V5Mn4Al2Si (space group P-3m1)
functional: r2SCAN meta-GGA
formation energy: -0.34 eV/atom

V₃NiSb₅ (space group Pmma)
functional: r²SCAN+rVV10
density: 7.18 g/cm³
energy above competing phases: 112 meV/atom
cohesive energy: 3.89 eV/atom
states at Fermi level: 0.35 per eV per atom

Sc₂HfN (space group R3̄m)
functional: r2SCAN meta-GGA
formation energy: -0.99 eV/atom

FeOsO₄ (space group I4₁md)
functional: r²SCAN+U
largest atomic moment: 3.90 μB
magnetisation: 0.00 T
lead of parallel spins over the best other order: -84 meV per magnetic atom

InAlO (space group P1)
functional: r2SCAN meta-GGA
volume: 16.1 Å³/atom

TlFeTe₂ (space group P2₁/c)
functional: r²SCAN+rVV10
volume: 31.3 Å³/atom

Sr₂ZrSe₄ (space group Pbam)
functional: r2SCAN meta-GGA
formation energy: -2.00 eV/atom

LaFe2SbO6 (space group Cmc21)
functional: r²SCAN+U
formation energy: -2.15 eV/atom

MgNiFeSnSe4 (space group Pmmm)
functional: r²SCAN+rVV10
largest atomic moment: 3.18 μB
magnetisation: 0.04 T
size of the spin polarisation at Fermi level: 53 %
lead of parallel spins over the best other order: -199 meV per magnetic atom

K4CuSb3 (space group I212121)
functional: HSE06 hybrid DFT
theoretical band gap: 0.78 eV

monoclinic N2O4 (space group P21/c), (001) surface
functional: r²SCAN+rVV10
surface energy: 0.15 J/m2

EuNb₂V₂ (space group P3̄m1)
functional: r2SCAN meta-GGA
remark: the magnetic order is undecided
largest atomic moment: 7.29 μB
magnetisation: 0.00 T
size of the spin polarisation at Fermi level: 0.00 %